Calculated properties

[DFT-r2SCAN] cubic Y2O3 in Ia-3, cobalt-on-yttrium substitution, on the Y site with 6 O neighbours at a mean 2.28 Å, net spin 5 μB at charge +3 and 6 μB at charge +2 (remark: the same atoms are lower as another defect; may be a broken-symmetry spin state; the spin is unsure; one charge would lose its carrier to a band): mass-weighted displacement ΔQ between the charge states (+3/+2) = 2.82 amu^½ Å, largest displacement of an atom between the charge states (+3/+2) = 0.39 Å
[DFT-HSE06] Ga vacancy near the HfO2/GaAs(110) interface, 7.1 Å into the GaAs from interface 2, the lower (110) face of GaAs against HfO2, at a site bonded to 4 As (remark: one site in one model; the defect moves or rebonds away from this site; this method missed its lab check; includes rebonding): mass-weighted displacement ΔQ between the charge states (+3/+1) = 30.3 amu^½ Å
[HISS] 4H-SiC in P63mc, pair made of nitrogen at an interstitial site and a nitrogen-on-carbon substitution, on the hexagonal site of C, net spin 1 μB at charge +1 and 0 μB at charge 0, in a metastable form at charge +1: mass-weighted displacement ΔQ between the charge states (+1/0) = 0.90 amu^½ Å, largest displacement of an atom between the charge states (+1/0) = 0.09 Å
[HISS] tetragonal TiSrO3, mercury-on-titanium substitution, net spin 1 μB at charge +1 and 0 μB at charge 0, in a metastable form at charge +1 (remark: one charge is never the lowest (negative U); depends on the cell's size; may include a distortion of the host itself): mass-weighted displacement ΔQ between the charge states (+1/0) = 2.30 amu^½ Å, largest displacement of an atom between the charge states (+1/0) = 0.16 Å
[HISS] rutile GeO2 in P42/mnm, Co on Ge's site, net spin 0 μB at charge -1 and 1 μB at charge -2, in a metastable form at charge -2 (remark: a lower electronic state was found): mass-weighted displacement ΔQ between the charge states (-1/-2) = 1.29 amu^½ Å, largest displacement of an atom between the charge states (-1/-2) = 0.11 Å
[HISS] cubic C in Fd-3m, aluminum–vacancy pair, net spin 0 μB at charge +1 and 1 μB at charge 0: mass-weighted displacement ΔQ between the charge states (+1/0) = 0.66 amu^½ Å, largest displacement of an atom between the charge states (+1/0) = 0.10 Å
[DFT-HSE06] an As vacancy near the interface of Al2O3 on Ga-terminated GaAs(001), 7.6 Å into the GaAs from interface 1, the upper cation-terminated (001) face of GaAs against Al2O3, at a site bonded to 4 Ga (remark: one site in one model; the defect moves or rebonds away from this site; not converged with the cell's size; this method missed its lab check; includes rebonding): mass-weighted displacement ΔQ between the charge states (-1/-3) = 22.0 amu^½ Å
[DFT-HSE06] c-Si, pair made of a silicon interstitial and a substitutional germanium atom, net spin 0 μB at charge +2 and 1 μB at charge +1 (remark: one charge is never the lowest (negative U)): mass-weighted displacement ΔQ between the charge states (+2/+1) = 2.89 amu^½ Å, largest displacement of an atom between the charge states (+2/+1) = 0.47 Å